First-principles data

1. GaRuTi (space group Imma, No. 74), constrained to the ScRuGa lattice: DFT-HSE06 calculated energy band gap 0.00 eV
2. Bi₆Ag₃PtNi₂ (space group R3̄, No. 148), ε_biax = +1% in the (0001) plane: DFT-HSE06 calculated energy band gap 0.00 eV
3. MgCN₂ (space group I4̄2d, No. 122): DD-r2SCANH calculated energy band gap 7.22 eV
4. GaYN₂ (space group R3m, No. 160), constrained to the ScGaN₂ lattice: DFT (LDA) calculated energy band gap 1.60 eV
5. GaIn₂Ag₃Te₆ (space group C2, No. 5): AM05 calculated energy band gap 0.00 eV
6. PtRuZrSc (space group I4̄m2, No. 119): DFT (LDA) calculated energy band gap 0.00 eV
7. Zn₃MgSe₃Te (space group P3m1, No. 156), ε_biax = -1% in the (112̄0) plane: MS1 calculated energy band gap 0.88 eV
8. Ag2ZnSiS4 (space group Pc), -1% uniaxial strain along [001]: LDA+U calculated energy band gap 1.58 eV; vs expt.: unstrained Ag2ZnSiS4 (monoclinic, Pc): band gap = 3.28 eV (direct)